substitutional Bi on the Mo site in amorphous Mo2C, averaged over sites
functional: DFT-r2SCAN
remark: not checked against measurements; a learned potential made the glass; some hops end in hardly any well; some hops differ from the host atom's; only 2 sites gave a value; sites were chosen for an easy hop of the host's atom
ΔE_a vs Mo self-diffusion, vacancy hop (barrier difference − binding): -1.52 eV